Simulation summary

tetragonal TaGe2 (P4/nmm, tetragonal) by PET-OMAD-S (machine-learned potential) -> energy relative to the P6222 structure 94.68 meV/atom
cubic AlCuPdIr (F-43m, cubic), uniaxial strain ε = -1% along [110] by HSE06 -> calculated band gap 0.0 eV